Simulation summary

[MACE-MPA-0 (machine-learned potential)] AlScSnO4 in R3m, #160, under 4 GPa: atomic volume = 12 Å³/atom
[GGA-PBEsol] Ir3Ge7-type molybdenum antimonide, +1.5% strain applied along the [111] axis: atomic volume = 22 Å³/atom